TiReSi (P-62m), +1% uniaxial strain along [0001] / optB88-vdW / theoretical band gap 0.00 eV
ordered Ba₀.₅Sr₀.₅TiO₃ (P4/mmm, tetragonal), at p = 6 GPa / HSEsol / theoretical band gap 3.19 eV; vs experiment: Ba0.5Sr0.5TiO3 (alloy, Pm-3m): optical gap 3.96 eV (film)
Sb2S2Te (I4/mmm), at 4 GPa / r2SCAN meta-GGA / theoretical band gap 0.00 eV
Ta₄CrC₅ (R3̄m, rhombohedral) / SevenNet-l3i5 (machine-learned potential) / shear modulus (Hill average) 142.4 GPa / Young's modulus (Hill average) 366.2 GPa / elastic constant C11 481.9 GPa / elastic constant C12 179.7 GPa / elastic constant C13 208.3 GPa / elastic constant C33 408.4 GPa
Ca₂Mn₃O₈ (C2/m, monoclinic) / r2SCAN meta-GGA / theoretical gap between filled and empty bands at the mesh's k-points, which can be wider than the band gap (0 if under 0.1 eV) 1.76 eV
In3GaP2As2 (P3m1) / GGA-PBE / volume 27.1 Å³ per atom
Co3Cu4Ga (P3m1) / SevenNet-0 (machine-learned potential) / bulk modulus 140 GPa
Pb₃C₅ (P3m1, trigonal) / GGA-PBEsol / volume 14.9 Å³ per atom